Simulation summary

tungsten molybdenum sulfide WMoS4 (Cm, monoclinic), ultrathin sheet, 1 layer | LAK | electron affinity 4.07 eV